First-principles data

Calculations on YAgO2 (space group P63/mmc) with DFT (PBEsol) yield a shear modulus (Hill average) of 30.87 GPa, a Young's modulus (Hill average) of 85.14 GPa, an elastic constant C11 of 177.6 GPa, an elastic constant C12 of 63.23 GPa and an elastic constant C13 of 83.06 GPa.
With HSE06 hybrid DFT, we obtain for CaHfPb2O6 (space group No. 99) a formation energy of -2.13 eV/atom.
Calculations on K2SrPbGe2O7 (space group No. 143) with r2SCAN meta-GGA yield a volume of 18.1 Å³/atom.
With r2SCAN meta-GGA, we obtain for KIn3As2Se2 (space group No. 115) a volume of 32.0 Å³/atom.